Calculated properties

According to LAK on r2SCAN geometries, an O atom (neighbours Zn at 1.96 Å (which has 4 O), Zn at 1.98 Å (4 O), Zn at 2.01 Å (5 O), In at 2.12 Å (4 O); 3.17 Å from the defect) at an O vacancy with one H 2.0 Å away (charge 0; as H on metal; the missing O was bonded to 2 In and 2 Zn; the metals nearest to the vacant site are Zn at 1.9 Å, In at 2.0 Å, In at 2.2 Å, Zn at 3.0 Å and Zn at 3.3 Å) in amorphous In-Zn mixed oxide with a molar In-to-Zn ratio of 1:2 (remark: a learned potential made the glass; it may ionize in a larger cell; this form is never the stable one in HSE06) has a site-projected s spin magnetisation (PAW sphere) of 0.005 electrons and a spin-up minus spin-down p occupancy of the atom's PAW sphere of 0.050 electrons.

According to HSE06 on r2SCAN geometries, an O atom (neighbours Zn at 1.93 Å (which has 2 O), Zn at 1.94 Å (4 O), Ga at 2.04 Å (4 O), Zn at 2.14 Å (4 O); 2.66 Å from the defect) at an O vacancy holding one H (charge 0; as H on metal; the missing O was bonded to 1 Ga and 3 Zn; nearest metals Ga at 2.0 Å, Zn at 2.0 Å, Zn at 2.5 Å, Zn at 2.5 Å and Zn at 2.8 Å) in amorphous Ga-Zn oxide (Ga:Zn = 1:2) (remark: a learned potential made the glass; this form is never the stable one in HSE06) has a site-projected s spin magnetisation (PAW sphere) of 0.003 electrons and a spin-up minus spin-down p occupancy of the atom's PAW sphere of 0.041 electrons.

At the LAK on r2SCAN geometries level, an H atom (neighbours Ga at 1.73 Å (which has 2 O), Zn at 1.78 Å (4 O), Zn at 2.24 Å (4 O); nearest O at 2.66 and 2.67 Å) at an O vacancy holding one H (charge 0; as H on metal; the missing O was bonded to 1 Ga and 2 Zn; nearest metals Zn at 1.6 Å, Zn at 1.8 Å, Ga at 2.2 Å, Zn at 3.3 Å and Ga at 3.3 Å) in low-density amorphous InGaZnO₄ (5.53 g/cm³) (remark: a learned potential made the glass; this form is never the stable one in HSE06) shows a site-projected s spin magnetisation (PAW sphere) of 0.024 electrons.

According to LAK on r2SCAN geometries, a Zn atom (neighbours O at 1.88, 1.94 and 1.96 Å; nearest metal Zn at 2.86 Å; 1.74 Å from the defect) at an O vacancy with one H 4.0 Å away (charge 0; as H on metal; the missing O was bonded to 4 Zn; the metals nearest to the vacant site are Zn at 1.7 Å, Zn at 1.9 Å, Zn at 2.0 Å, In at 2.5 Å and Zn at 3.2 Å) in amorphous phase of In-Ga-Zn-O with 5:1:6 cation stoichiometry (remark: a learned potential made the glass; it may ionize in a larger cell; this form is never the stable one in HSE06) has a site-projected s spin magnetisation (PAW sphere) of 0.028 electrons, a spin-up minus spin-down p occupancy of the atom's PAW sphere of 0.036 electrons and a d-orbital spin population in the atom's PAW sphere of 0.011 electrons.

According to DFT (r2SCAN), an O atom (neighbours Ga at 1.79 Å (which has 3 O), Ga at 1.90 Å (5 O), Ga at 2.21 Å (5 O); 2.64 Å from the defect) at an O vacancy with one H 2.1 Å away (charge 0; as H on metal; the missing O was bonded to 3 Ga; the metals nearest to the vacant site are Ga at 1.1 Å, Ga at 1.8 Å, Ga at 3.0 Å, Ga at 3.5 Å and Ga at 3.7 Å) in Ga₂O₃ (amorphous) (remark: a learned potential made the glass; this form is never the stable one in HSE06) has a site-projected s spin magnetisation (PAW sphere) of 0.004 electrons and a spin-up minus spin-down p occupancy of the atom's PAW sphere of 0.091 electrons.

According to HSE06 on r2SCAN geometries, an O atom (neighbours Ga at 1.89 Å (which has 4 O), Ga at 1.95 Å (5 O), Ga at 1.98 Å (5 O); 3.2 Å from the defect) at an O vacancy holding one H (charge 0; as H on metal; the missing O was bonded to 2 Ga and 1 Zn; nearest metals Zn at 1.7 Å, Ga at 1.8 Å, Ga at 2.2 Å, Zn at 3.8 Å and Zn at 3.8 Å) in amorphous Ga-Zn oxide (Ga:Zn = 2:1) (remark: a learned potential made the glass; the structure isn't a minimum in HSE06; it may ionize in a larger cell; this form is never the stable one in HSE06) has a site-projected s spin magnetisation (PAW sphere) of 0.009 electrons and a spin-up minus spin-down p occupancy of the atom's PAW sphere of 0.054 electrons.

At the DFT (r2SCAN) level, an In atom (neighbours O at 2.07, 2.10, 2.17, 2.22 and 2.24 Å; nearest metal In at 3.26 Å; 4.4 Å from the defect) at an O vacancy holding one H (charge 0; as H on metal; the missing O was bonded to 3 In; nearest metals In at 2.0 Å, In at 2.0 Å, In at 2.3 Å, Zn at 2.8 Å and Zn at 3.0 Å) in amorphous In-Ga-Zn oxide (In:Ga:Zn = 4:2:3) (remark: a learned potential made the glass; it may ionize in a larger cell; this form is never the stable one in HSE06) shows a site-projected s spin magnetisation (PAW sphere) of 0.006 electrons, a spin-up minus spin-down p occupancy of the atom's PAW sphere of 0.000 electrons and a d-orbital spin population in the atom's PAW sphere of 0.000 electrons.

At the DFT (r2SCAN) level, an In atom (neighbours O at 2.13, 2.13, 2.15, 2.33 and 2.46 Å; nearest metal Ga at 2.93 Å; 1.96 Å from the defect) with the most spin in its sphere at an O vacancy (charge +1; the missing O was bonded to 2 In and 1 Ga; nearest metals In at 2.0 Å, Ga at 2.0 Å, In at 2.0 Å, In at 3.5 Å and In at 3.9 Å) in amorphous In-Ga mixed oxide with a molar In-to-Ga ratio of 2:1 (remark: a learned potential made the glass; the structure isn't a minimum in HSE06; it may ionize in a larger cell; this form is never the stable one in HSE06) shows a site-projected s spin magnetisation (PAW sphere) of 0.063 electrons, a spin-up minus spin-down p occupancy of the atom's PAW sphere of 0.040 electrons and a d-orbital spin population in the atom's PAW sphere of 0.008 electrons.

At the HSE06 on r2SCAN geometries level, a Zn atom (neighbours O at 1.93, 1.99 and 2.06 Å; nearest metal Ga at 2.86 Å; 2.28 Å from the defect) with the most spin in its sphere at an O vacancy holding one H (charge 0; as H on metal; the missing O was bonded to 2 Ga and 1 Zn; nearest metals Ga at 1.7 Å, Ga at 1.9 Å, Zn at 2.3 Å, Zn at 3.0 Å and Zn at 3.3 Å) in amorphous Ga-Zn mixed oxide with a molar Ga-to-Zn ratio of 1:1 (remark: a learned potential made the glass; it may ionize in a larger cell; this form is never the stable one in HSE06) shows a site-projected s spin magnetisation (PAW sphere) of 0.080 electrons, a spin-up minus spin-down p occupancy of the atom's PAW sphere of 0.054 electrons and a d-orbital spin population in the atom's PAW sphere of 0.005 electrons.

According to HSE06 on r2SCAN geometries, an O atom (neighbours Ga at 1.85 Å (which has 4 O), Zn at 1.91 Å (3 O), Zn at 1.99 Å (4 O); 3.46 Å from the defect) at an O vacancy holding one H (charge 0; as H on metal; the missing O was bonded to 4 Zn; nearest metals Zn at 1.9 Å, Zn at 1.9 Å, Zn at 2.2 Å, Zn at 2.7 Å and Zn at 2.9 Å) in amorphous Ga-Zn mixed oxide with a molar Ga-to-Zn ratio of 1:5 (remark: a learned potential made the glass; it may ionize in a larger cell; this form is never the stable one in HSE06) has a site-projected s spin magnetisation (PAW sphere) of 0.010 electrons and a spin-up minus spin-down p occupancy of the atom's PAW sphere of 0.074 electrons.

At the HSE06 on r2SCAN geometries level, an In atom (neighbours O at 2.07, 2.09, 2.14, 2.15 and 2.46 Å; nearest metal In at 3.27 Å; 4.1 Å from the defect) at an O vacancy with one H 3.0 Å away (charge 0; as H on metal; the missing O was bonded to 2 Ga and 1 Zn; the metals nearest to the vacant site are Zn at 2.1 Å, In at 2.1 Å, In at 2.5 Å, Ga at 3.2 Å and Ga at 3.6 Å) in amorphous phase of In-Ga-Zn-O with 2:3:1 cation stoichiometry (remark: a learned potential made the glass; this form is never the stable one in HSE06) shows a site-projected s spin magnetisation (PAW sphere) of 0.003 electrons, a spin-up minus spin-down p occupancy of the atom's PAW sphere of 0.000 electrons and a d-orbital spin population in the atom's PAW sphere of 0.000 electrons.

At the DFT (r2SCAN) level, an In atom (neighbours O at 2.04, 2.06, 2.09 and 2.28 Å; nearest metal Zn at 3.19 Å; 1.94 Å from the defect) at an O vacancy with one H 2.3 Å away (charge 0; as H on metal; the missing O was bonded to 3 In; the metals nearest to the vacant site are In at 1.9 Å, In at 2.1 Å, In at 2.2 Å, In at 2.9 Å and In at 3.3 Å) in amorphous In-Zn mixed oxide with a molar In-to-Zn ratio of 5:1 (remark: a learned potential made the glass; it may ionize in a larger cell; this form is never the stable one in HSE06) shows a site-projected s spin magnetisation (PAW sphere) of 0.040 electrons, a spin-up minus spin-down p occupancy of the atom's PAW sphere of 0.034 electrons and a d-orbital spin population in the atom's PAW sphere of 0.010 electrons.